First-principles data

Task: estimate the PBEsol result for Al-site Mg at the symmetric tilt grain boundary with (101) boundary plane and [010] tilt axis in θ-CuAl$_{2}$ (one solute atom per 0.92 nm²) (remark: not checked against measurements; a lower structure of the clean boundary exists).
Answer: E$_{seg}$,min (from a substitutional site in bulk CuAl$_{2}$, negative if bound) -0.27 eV

Task: estimate the r²SCAN result for Mn substituting for Cu at the coincidence interface of Al-terminated θ-CuAl2(001) with O-terminated α-quartz SiO2(0001) (substituting for Cu 2.3 Å from the interface plane, one solute atom per 1.08 nm², matched at 3:5 surface cells, rotated by 15°, SiO2 strained by 3.5% and -0.4%) (remark: not checked against measurements; an idealized interface, with no sites tried inside the SiO2; the partner has distorted).
Answer: ΔE$_{seg}$ from a substitutional site in bulk CuAl$_{2}$ (negative = attractive) 0.21 eV